At the PBEsol+DMFT level, CrAl in Fd-3m shows a largest lasting moment of a d shell in the paramagnet of 0.297 μB and a largest instantaneous moment of a d shell of 2.104 μB.
According to r2SCAN meta-GGA, zinc at the platinum position (Zn_Pt) (site 1 of 4) in WPt9In2 in P4/mmm (dopant: Zn, 2.78%) has a density of states within about 0.4 eV of the Fermi level of 0.458 states/eV per atom.
According to HSE06 hybrid DFT, the (11-20) surface of Mg4RhPd2Au in R-3m (4.5 Å film) has a calculated band gap of 0.00 eV.
At the GGA-PBEsol level, Mg2Au3Bi(101) surface in P4/mmm (15.8 Å thick film) shows a work function of 3.88 eV.
At the GGA-PBEsol level, FeCoPt(100) surface in I4mm (5.3 Å thick film) shows a calculated band gap of 0.00 eV.
According to HSE06 hybrid DFT, a neutral vacant niobium site (Va_Nb) (site 4 of 5) in Ta2Nb9 in C2/m (33-atom cell, Nb-rich growth conditions) (remark: doubtful: it includes the strain energy of another functional's geometry) has a formation energy of 3.10 eV.
According to r2SCAN meta-GGA, titanium at the scandium position (Ti_Sc) in a sheet of scandium thiophosphate (1/6 substitution) has an ionization potential of 5.54 eV.
At the r2SCAN0 level, molybdenum at the titanium position (Mo_Ti) in ilmenite-type nickel titanate (dopant: Mo, 25%) (remark: not the ground state; doubtful) shows a calculated widest gap near the Fermi level of 2.638 eV, a calculated gap between filled and empty levels of 2.638 eV, a net spin moment of the cell of 6 μB and a largest spin moment on one atom of 1.757 μB.
At the r2SCAN meta-GGA level, niobium at the tin position (Nb_Sn) in rock-salt tin selenide (1/16 substitution) shows a net spin moment of the cell of 3 μB and a largest spin moment on one atom of 2.134 μB.
At the HSE06 hybrid DFT level, a neutral Sr vacancy (site 1 of 4) in Sr6IrRh in Amm2 (24-atom cell, from the pure elements) (remark: doubtful: it includes the strain energy of another functional's geometry) shows a formation energy of 1.78 eV.
At the r2SCAN+D3(BJ) level, a two-dimensional crystal of ZnPS3 in R-3 (thickness 1 layer) shows a cleavage energy of 0.30 J/m2.
According to TASK, HfAsP(100) surface in P4/nmm (3.6 Å thick film) has an electron affinity of 4.27 eV.
At the GGA-PBEsol level, ordered Cd0.6Zn0.4Se0.2Te0.8(010) surface in Imm2 (4.4 Å thick film) shows an ionization potential of 5.25 eV.
According to r2SCAN+SOC, the (100) surface of LaZrCu in Cmcm (10.1 Å film) has a work function of 3.27 eV.
According to HSE06+D3(BJ), titanium triselenide in P21/m has a calculated widest gap near the Fermi level of 0.332 eV and a calculated gap between filled and empty levels of 0.332 eV.
According to HISS, the (11-20) surface of LiAgC2 in P-6m2 (5.6 Å film) has an ionization potential of 6.86 eV.